DFT results

At the HSE06 level, NiZr6Cl15 (space group Im-3m, cubic) shows a sizes of the largest moments within atomic spheres (Ni) of 0.36 μB and a sizes of the largest moments within atomic spheres (Zr) of 0.12 μB. According to r2SCAN+rVV10, YHgTc2O8 (space group P-3m1, trigonal) has a field gradient Vzz (Tc) of 0.09 ×10²¹ V/m², a quadrupole coupling size (Tc) of 0.267 MHz and a highest NQR line (Tc) of 0.045 MHz. At the r2SCAN with HSE06 band edges level, the Nb_Mo defect in Zn3Mo2O9 (space group P21/m, monoclinic) (Wyck. 2e, frac. coords 0.83 0.25 0.28, defect's lowest-energy growth limit) (remark: further charges may be stable) shows a formation energy with Fermi level at valence band top (charge 0) of 2.42 eV and a formation energy with Fermi level at valence band top (charge -1) of 3.36 eV. At the r2SCAN level, Na3TbBi2S6 (space group C2/m, monoclinic) (remark: 4f levels left out) shows a calculated band gap with spin-orbit coupling of 1.82 eV and a calculated least direct gap with spin-orbit coupling of 2.00 eV. According to r2SCAN, Tb2Te4O11 (space group C2/c, monoclinic) has an electron polaron mass of 5.4 m_e and a hole polaron mass of 6.6 m_e. At the HSE06 with spin–orbit coupling level, bismuth selenide (Bi2Se3) (space group P21/m, monoclinic) shows a undoped Seebeck coefficient (best conducting, 300 K) of -623 μV/K and a undoped Seebeck coefficient (second, 300 K) of -582 μV/K. According to r2SCAN with spin–orbit coupling, MnCu2Zn (space group Pmn21, orthorhombic) has an orbital moments (spins along c, Mn) of 0.009 μB and an orbital moments (spins along a, Mn) of 0.008 μB. According to r2SCAN with spin–orbit coupling, WCr2Rh9 (space group R3m) has a magnetic anisotropy constant of -0.22 MJ/m³ and a magnetic anisotropy energy of -0.12 meV per magnetic atom.